| formula | symmetry | system | functional | result |
|---|---|---|---|---|
| SbB2N3 | Amm2 | keeping the AlB2N3 lattice | rev-vdW-DF2 | average distance from each atom to its closest neighbor 1.467 angstrom; avg. NN distance at the Sb site (3 neighbors) 1.958 angstrom |
| TaSi3C4 | Pm | at a pressure of 3 GPa | PET-MAD-S 1.6 (machine-learned potential) | average volume per atom 11.9 Å³ per atom |